Simulation summary

## Rh7Al [Fm-3m]
PET-OMat-S (machine-learned potential) results
remark: without LO-TO splitting
maximum zone-center phonon frequency (no LO-TO splitting): 273 cm⁻¹

## Cu3Au-type MnPt3
DFT (r2SCAN) results
remark: without LO-TO splitting
maximum zone-center phonon frequency (no LO-TO splitting): 208 cm⁻¹